Calculated properties

tetragonal P42/nmc Hf₀.₅Zr₀.₅O₂ with Co substituting 3.12% of the cation sites and charge-compensating vacancies on 1.56% of the O sites, unstressed, disorder represented by a single Zr₁₆Hf₁₅CoO₆₃ quasirandom cell
functional: r2SCAN+rVV10
effective coordination number of Co: 4.3
d_mean(Co), bond length: 2.047 Å
effective coordination number of Hf: 6.6
d_mean(Hf), bond length: 2.134 Å
effective coordination number of Zr: 6.7
d_mean(Zr), bond length: 2.154 Å

P21/c monoclinic phase of HfO₂ with Co dopants at 6.25% of cation sites and charge-neutralizing O vacancies at 3.12% of sites, unstressed, disorder represented by a single Hf₃₀Co₂O₆₂ quasirandom cell
functional: r2SCAN+rVV10
effective coordination number of Co: 5.5
d_mean(Co), bond length: 2.110 Å
effective coordination number of Hf: 6.6
d_mean(Hf), bond length: 2.118 Å
effective coordination number of O: 3.4
d_mean(O), bond length: 2.119 Å

polar orthorhombic (Pca21) ZrO2 with Co on 6.25% of the cation sites and compensating vacancies on 3.12% of the O sites, stress-free, one quasi-random Zr30Co2O62 cell
functional: r2SCAN+rVV10
effective coordination number of Co: 5.4
d_mean(Co), bond length: 2.110 Å
effective coordination number of Zr: 6.6
d_mean(Zr), bond length: 2.138 Å
effective coordination number of O: 3.4
d_mean(O), bond length: 2.136 Å